perovskite BaTiO3 with 1 Y for Ti and 1 F for O in 8 formula units, lowest arrangement found, stress-free, space group P1, pseudocubic axes a ≤ b ≤ c, single domain at 0 K and fixed strain | PBEsol (remark: the same calculation in r2SCAN+rVV10 missed its lab check; the cell is polar, so this may be a frozen ferroelectric's response) | static relative permittivity along the a axis: 40.5 | zero-frequency relative permittivity for E ∥ c: 28.8